Formula & Space group & Case & Method & Calculated minimum vertical band gap [eV] & measured \\
\hline
BeTe & F-43m & +0.75% shear strain between [110] and [001] & MS1 & 4.019 & unstrained BeTe (zinc blende, F-43m): smallest direct gap 4.1 eV (300 K, optical reflection) \\
GeC & P42/mnm & on the lattice of SiC & DD-RSH-CAM & 3.733 & - \\